Calculated properties

r2SCAN run on SrYAuSi3 [Fmmm] finished: interband imaginary permittivity ε″ at 3 eV = 13, interband imaginary permittivity ε″ at 5 eV = 7.6
r2SCAN run on Co3Ti2 [I4/mmm, no. 139] finished: interband imaginary permittivity ε″ at 3 eV = 28, interband imaginary permittivity ε″ at 5 eV = 9.1
r2SCAN run on SnRh3 [I4/mmm, no. 139] finished: interband imaginary permittivity ε″ at 3 eV = 16, interband imaginary permittivity ε″ at 5 eV = 5.8
r2SCAN run on Al5CoNb [P4/mmm, no. 123] finished: interband imaginary permittivity ε″ at 3 eV = 12, interband imaginary permittivity ε″ at 5 eV = 14
r2SCAN run on A15 BiNb3 finished: interband imaginary permittivity ε″ at 3 eV = 23, interband imaginary permittivity ε″ at 5 eV = 9.3
r2SCAN+rVV10 run on Au3Ba3P2 [Cmcm, no. 63] finished: interband imaginary permittivity ε″ at 0.5 eV = 5.6, interband imaginary permittivity ε″ at 0.75 eV = 6.4, interband imaginary permittivity ε″ at 1 eV = 4.7, interband imaginary permittivity ε″ at 1.25 eV = 9.8, interband imaginary permittivity ε″ at 1.5 eV = 8.9, interband imaginary permittivity ε″ at 2 eV = 14
r2SCAN run on YbNbB2O6 [R-3, no. 148] finished: interband imaginary permittivity ε″ at 3 eV = 0.38, interband imaginary permittivity ε″ at 5 eV = 1.7
r2SCAN run on ScNiAuZn [F-43m] finished: interband imaginary permittivity ε″ at 0.5 eV = 101, interband imaginary permittivity ε″ at 0.75 eV = 62, interband imaginary permittivity ε″ at 1 eV = 24, interband imaginary permittivity ε″ at 1.25 eV = 11, interband imaginary permittivity ε″ at 1.5 eV = 9.7, interband imaginary permittivity ε″ at 2 eV = 10
r2SCAN run on Sc5Se4S [I4/m] finished: interband imaginary permittivity ε″ at 3 eV = 1.4, interband imaginary permittivity ε″ at 5 eV = 7.7
r2SCAN run on Au10Cu2Sr [Fmmm, no. 69] finished: interband imaginary permittivity ε″ at 0.5 eV = 108, interband imaginary permittivity ε″ at 0.75 eV = 59, interband imaginary permittivity ε″ at 1 eV = 46, interband imaginary permittivity ε″ at 1.25 eV = 29, interband imaginary permittivity ε″ at 1.5 eV = 18, interband imaginary permittivity ε″ at 2 eV = 9.5
r2SCAN run on Fe2LaB2 [I4/mmm, no. 139] finished: interband imaginary permittivity ε″ at 3 eV = 15, interband imaginary permittivity ε″ at 5 eV = 7.1
r2SCAN run on SnIr2Mg [Fm-3m, no. 225] finished: interband imaginary permittivity ε″ at 0.5 eV = 31, interband imaginary permittivity ε″ at 0.75 eV = 33, interband imaginary permittivity ε″ at 1 eV = 29, interband imaginary permittivity ε″ at 1.25 eV = 24, interband imaginary permittivity ε″ at 1.5 eV = 20, interband imaginary permittivity ε″ at 2 eV = 16
r2SCAN run on RaAgF6 [R-3m] finished: interband imaginary permittivity ε″ at 3 eV = 4.0, interband imaginary permittivity ε″ at 5 eV = 0.22
r2SCAN run on Al3Ni2Lu [P6/mmm, no. 191] finished: interband imaginary permittivity ε″ at 0.5 eV = 88, interband imaginary permittivity ε″ at 0.75 eV = 56, interband imaginary permittivity ε″ at 1 eV = 36, interband imaginary permittivity ε″ at 1.25 eV = 22, interband imaginary permittivity ε″ at 1.5 eV = 13, interband imaginary permittivity ε″ at 2 eV = 11
r2SCAN run on Pt5Cu2Sn [Pbam] finished: interband imaginary permittivity ε″ at 3 eV = 11, interband imaginary permittivity ε″ at 5 eV = 6.0
r2SCAN run on Pd3Zr [P63/mmc, no. 194] finished: interband imaginary permittivity ε″ at 0.5 eV = 12, interband imaginary permittivity ε″ at 0.75 eV = 12, interband imaginary permittivity ε″ at 1 eV = 15, interband imaginary permittivity ε″ at 1.25 eV = 27, interband imaginary permittivity ε″ at 1.5 eV = 21, interband imaginary permittivity ε″ at 2 eV = 23